Simulation summary

DFT-r2SCAN gives Ba₃(PO₄)₂ (space group R-3m) a r2SCAN electronic dielectric constant of 3.11.